Simulation summary

1. galena (PbS) (space group Fm-3m), interstitial Na: HSE06 hybrid DFT shortest Na–S separation, defect charge +1 2.71 Å
2. zinc-blende ZnS (space group F-43m), Na on Zn's site: HSE06 hybrid DFT shortest Na–S separation, defect charge 0 2.52 Å, Na off-site displacement, q = 0 0.11 Å